DFT results

[PBEsol] Ta2ReRu in Fm-3m, cubic (remark: doubtful: it includes the strain energy of another functional's geometry): E_form = -0.3 eV per atom
[PBE] Mg2Zn in P-62m, hexagonal: unit-cell parameter a = 5.350 Å, cell length c = 4.763 Å, calculated density = 3.206 g/cm³, avg. NN distance r_NN = 2.963 Å, shortest interatomic contact = 2.949 Å
[PBE] Mg2SnSiN4 in I-4, (100) surface, 9.5 Å film: ionization potential (IP) = 5.3 eV
[PBEsol] YScO3 in R3c, rhombohedral, (11-20)-oriented surface, 11.1-Å-thick slab: avg. NN distance r_NN = 2.080 Å, extent of the slab's atomic coordinates along the surface normal = 9.855 Å, shortest interatomic contact = 1.993 Å
[LDA] Ba3Zr2O7 in I4/mmm, neutral H interstitial, 24-atom cell, from the pure elements (remark: doubtful: it includes the strain energy of another functional's geometry): defect formation energy = 1.5 eV
[LDA] BCT-ZnO, (100)-oriented surface, 5.6-Å-thick slab: calculated energy band gap = 1.4 eV [experiment: bulk ZnO (hexagonal, P63mc): band gap = 3.3 eV]
[PBE] SmCd in Pm-3m, (110) surface, 5.5 Å film: γ_surf = 0.6 J m⁻²
[r2SCAN] Ti3NbCN3 in R3m, neutral Ti vacancy (site 1 of 3), 32-atom cell: density of electronic states g(E) within roughly 0.4 eV on either side of the Fermi level = 0.352 states/eV per atom
[GLLB-SC] ordered GeS0.5Se0.5 in P2_1/m, monoclinic: reciprocal of the direction-averaged inverse hole effective mass = 0.529 mₑ
[LDA] Y2Sc2InN5 in I4/mmm, tetragonal, (110)-oriented surface, 9.5-Å-thick slab: calculated lowest direct bandgap = 0.400 eV
[PBE+D3(BJ)] Bi4Sb2Te9 in C2/m: unit-cell parameter a = 22.59 Å, lattice parameter b = 4.346 Å, cell length c = 10.38 Å, calculated density = 7.483 g/cm³, avg. NN distance r_NN = 3.060 Å, cell angle beta (conventional cell) = 103.9 degrees
[PBE] LiFeTiO4 in C2, neutral O vacancy (site 3 of 4), 28-atom cell (remark: doubtful: the moment doesn't fit the electron count, so bands are partly filled on this k-mesh): total spin moment per cell = 0.653 μ_B, max. atomic spin moment m_s = 3.648 μ_B
[SevenNet-0 (machine-learned potential)] Ba2CaIrO6 in Fm-3m, K substituting for Ba, 1 in 6: substitutional energy = 3.4 eV
[PBE] CuCr4AlTe8 in I-4m2, tetragonal, chlorine-for-tellurium substitution (next to 1 Al and 3 Cr), 1 in every 16 substituted: unit-cell parameter a = 8.060 Å, cell length c = 11.37 Å, mean dopant-site bond length (CN = 4) = 2.944 Å, ΔV_atom/V_atom = 0.288 %
[PBE+D3] ordered In0.4Ga0.6As in C2, monoclinic, (100)-oriented surface, 18.5-Å-thick slab: conduction band minimum below the vacuum level = 3.7 eV
[LDA] Ni in Fm-3m, (001) surface, 10.5 Å film (remark: doubtful: it includes the strain energy of another functional's geometry): γ_surf = 2.8 J m⁻² [experiment: Ni (Fm-3m): mean surface energy = 1.94 J/m² (at melting point, in vacuum, zero creep)]
[PBE] L21 MnRh2Ge, (110)-oriented surface, 8.5-Å-thick slab (remark: doubtful: it includes the strain energy of another functional's geometry): γ_surf = 1.3 J m⁻²
[PBE] Ta2NbN3 in Amm2, orthorhombic, carbon-for-nitrogen substitution (next to 4 Nb and 2 Ta), 1 in every 15 substituted (remark: doubtful: it includes the strain energy of another functional's geometry): substitutional energy = 1.6 eV
[PBEsol] SnHf2SiO8 in Pm: direction-averaged optical dielectric constant = 4.463, static refractive index n(0) averaged over directions = 2.113
[PBEsol] WN in P6_3mc, hexagonal, (11-20)-oriented surface, 7.2-Å-thick slab: E_vac − E_F = 4.2 eV [experiment: WN (phase not stated): work function = 5 eV (capacitor top electrode material)]
[AM05] LaYCl6 in P-6, hexagonal, neutral interstitial hydrogen, supercell size: 24 atoms: calculated largest gap near E_F = 2.155 eV, calculated gap between the highest occupied and lowest unoccupied levels = 0.000 eV
[PBE] LiI3O8 in P-4: E_form = -0.6 eV per atom
[PBEsol] InGa4As4Sb in R3m, rhombohedral, (11-20)-oriented surface, 6.2-Å-thick slab: γ_surf = 0.6 J m⁻²
[PBE] Pt2Ni3 in C2/m, monoclinic, (100)-oriented surface, 11.2-Å-thick slab: E_vac − E_F = 5.2 eV
[PBEsol] PbGeCSi in P3m1, trigonal: density of electronic states g(E) within roughly 0.2 eV on either side of the Fermi level = 0.133 states/eV per atom
[SevenNet-l3i5 (machine-learned potential)] ZrO2 in Pca2_1, orthorhombic: E_form = -3.3 eV per atom [experiment: ZrO2 (phase not stated): formation enthalpy = -1098 kJ/mol (298.15 K)]
[PBEsol] Ga3Al2NP4 in Cm, monoclinic, neutral gallium self-interstitial, supercell size: 30 atoms: maximum host-atom displacement = 0.882 Å
[HSE06@PBE] ordered Mg0.5Zn0.5O in Pmn2_1, orthorhombic, (100)-oriented surface, 6.5-Å-thick slab: ionization potential (IP) = 7.2 eV
[PBEsol] Mo2ReS5Se, sheet (remark: doubtful): E_vac − E_F = 4.4 eV
[HSE06@PBE] SbAsO4 in P21/m, sheet, 2 layers: ionization potential (IP) = 7.3 eV
[HSE06] ordered InTe0.5S0.5 in Pmn2_1, orthorhombic (remark: doubtful: the k-points may have missed a band edge, or a crossing of bands): calculated energy band gap = 1.0 eV
[PBE+D3(BJ)] ordered Mg0.5Cd0.5I2 in C2/m, monoclinic, freestanding sheet, 2-layer stack: cleavage energy E_cl = 0.2 J m⁻²